Simulation summary

[DFT-r2SCAN] CuRh(SO4)2 in C2/m, (10-1) surface, ending in 3 O over O: work function = 6.58 eV
[DFT-r2SCAN] AlZrPt2 (10-11) in P63/mmc, top layer a half-occupied layer of Al, then Zr: work function = 3.69 eV
[DFT-r2SCAN] Zr9Pt11 in I4/m, (101) surface, ending in half a plane of Pt over Pt and Zr: work function = 3.76 eV
[DFT-r2SCAN] α-Ir2CeSi2 (001), top layer Si, then 2 Ir: work function = 4.66 eV
[r²SCAN+rVV10] FeTm6Sb2 (10-10) in P-62m, top layer Tm, then Sb: work function = 3.24 eV
[r²SCAN+rVV10] Hg2ZnSe3 in Cc, (001) surface, ending in 2 Se over Hg2Zn: work function = 4.43 eV
[DFT-r2SCAN] Al3Cr4Sc2C3 (110) in C2/c, top layer C, then Sc: work function = 3.86 eV
[DFT-r2SCAN] Zr3NiRhPdAl3 in P-6, (10-10) surface, ending in Al over ZrNiAl, Al and Rh: work function = 4.12 eV
[DFT-r2SCAN] IrCo3Sc2 (01-12) in R-3m, top layer Sc, then CoIr: work function = 3.33 eV
[DFT-r2SCAN] Sn4Pd2Sr3 (20-1) in C2/m, top layer Pd, then Sr: work function = 3.62 eV
[DFT-r2SCAN] Ti5Ga4 in P63/mcm, (10-11) surface, ending in Ti over Ga: work function = 3.88 eV
[DFT-r2SCAN] ReBa2O5 (100) in Pnma, top layer BaO2 (out of BaReO2), then O, Re (out of BaReO2) and BaO: work function = 2.31 eV